With SevenNet-l3i5 (machine-learned potential), we obtain for MgCd2Se3 (P3m1) (P3m1 order with 33% unlike pairs) a formation enthalpy of -0.83 eV per atom.

Calculations on V2WNb (Fm-3m, cubic) with DFT (PBEsol) yield an elastic stiffness c44 of 26.11 GPa, a ν_VRH of 0.414, an isotropic aggregate VP of 5.109 km s⁻¹, an aggregate shear-wave velocity VS of 1.961 km s⁻¹ and an elastic Debye temperature θD of 270.7 K.